Simulation summary

## W(100) without adsorbates, one impact of a neutral 25 eV He atom, incident along the normal, on a line that passes 0.46 Å from W at the top and 1.80 Å from W 1.5 Å below the top, slab at 0 K, depths below the host's highest atom, negative above it
r2SCAN molecular dynamics results
remark: one trajectory, not a mean
projectile kinetic energy at 0.4 fs: 24.98 eV
projectile kinetic energy at 2.2 fs: 24.91 eV
projectile kinetic energy at 4.1 fs: 24.76 eV
projectile kinetic energy at 6 fs: 23.53 eV
projectile kinetic energy at 8.5 fs: 4.43 eV
projectile kinetic energy at 11 fs: 21.03 eV